Simulation summary

- free-standing brookite TiO2(010) slab with 6 cation layers, indexed on a 9.2 × 5.4 × 5.1 Å cell, with 2 HF taken up on each face per 47 Å² cell: r²SCAN+rVV10 (remark: not checked against measurements; sensitive to the arrangement of H) relative change in interlayer spacing from the bulk value for cation layers 1 and 2 (layer 1 at the face with the higher vacuum level) 0.1 %, relative change in interlayer spacing from the bulk value for cation layers 2 and 3 (layer 1 at the face with the higher vacuum level) 0.3 %, relative change in interlayer spacing from the bulk value for cation layers 3 and 4 (layer 1 at the face with the higher vacuum level) -0.1 %, relative change in interlayer spacing from the bulk value for cation layers 4 and 5 (layer 1 at the face with the higher vacuum level) 0.3 %, relative change in interlayer spacing from the bulk value for cation layers 5 and 6 (layer 1 at the face with the higher vacuum level) 0.1 %
- unsupported (100) thin film of fluorite-structured CeO2 (Fm-3m) with 6 cation layers, with 1 × (O replaced by 2 F) on each face per 29 Å² cell: r²SCAN+rVV10 (remark: not checked against measurements) interlayer relaxation between cation layers 1 and 2 relative to the bulk (numbered from the surface, averaged over both faces) 0.1 %, interlayer relaxation between cation layers 2 and 3 relative to the bulk (numbered from the surface, averaged over both faces) 0.2 %, interlayer relaxation between cation layers 3 and 4 relative to the bulk (numbered from the surface, averaged over both faces) 0.0 %
- freestanding Hf0.5Zr0.5O2 membrane with (101) faces and 8 cation layers, derived from the polar oIII polymorph (Pca2_1), polar axis c, Hf and Zr in alternate planes, at -3% biaxial strain, bare: r²SCAN+rVV10 (remark: this method missed its lab check; it may have no barrier to the lower form; only metastable) cation layer 1–2 spacing change vs. bulk (layer 1 at the positive polar face) 0.1 %, cation layer 2–3 spacing change vs. bulk (layer 1 at the positive polar face) -3.4 %, cation layer 3–4 spacing change vs. bulk (layer 1 at the positive polar face) -2.6 %, cation layer 4–5 spacing change vs. bulk (layer 1 at the positive polar face) 3.6 %, cation layer 5–6 spacing change vs. bulk (layer 1 at the positive polar face) 5.5 %, cation layer 6–7 spacing change vs. bulk (layer 1 at the positive polar face) 5.2 %
- a free-standing (111) film of 5 cation layers cut from polar orthorhombic (Pca21) ZrO2, polar axis c, with 1 × (3 O replaced by 2 N) on each face per 46 Å² cell: r²SCAN+rVV10 (remark: not checked against measurements) cation layer 1–2 spacing change vs. bulk (layer 1 at the positive polar face) -3.5 %, cation layer 2–3 spacing change vs. bulk (layer 1 at the positive polar face) 1.7 %, cation layer 3–4 spacing change vs. bulk (layer 1 at the positive polar face) 1.2 %, cation layer 4–5 spacing change vs. bulk (layer 1 at the positive polar face) -2.9 %